Computed values

Task: estimate the r2SCAN meta-GGA result for La2InSi (Amm2).
Answer: net moment 0.26 μB per atom

Task: estimate the r2SCAN meta-GGA result for PuO2 (Fm-3m).
Answer: net moment 0.00 μB per atom

Task: estimate the r2SCAN meta-GGA result for MnCo₃Zn₂ (Cmmm).
Answer: net moment 1.24 μB per atom

Q: What does r2SCAN meta-GGA give for Pt2VGe (Pmma)?
A: The net moment is 0.00 μB per atom.

Q: What does r2SCAN meta-GGA give for MnRh₅Pt₆ (Immm)?
A: The net moment is 0.00 μB per atom.

Task: estimate the r2SCAN+U result for TlCrMoF₆ (C2/c).
Answer: net moment 0.00 μB per atom

Task: estimate the r2SCAN+rVV10 result for Li₂TlReBr₈ (P1̄).
Answer: net moment 0.00 μB per atom

Q: What does r2SCAN+rVV10 give for CsCeGeS4 (P21/m)?
A: The net moment is 0.00 μB per atom.